formula & symmetry & system & method & lattice thermal conductivity along the a axis [W/m-K] & b-direction phonon thermal conductivity k$_{ph}$ [W/m-K] & c-axis phonon thermal conductivity k$_{ph}$ [W/m-K] \\
\hline
BeZnSn$_2$As$_4$ & No. 82 & 300 K & r²SCAN & 19 & 19 & 17 \\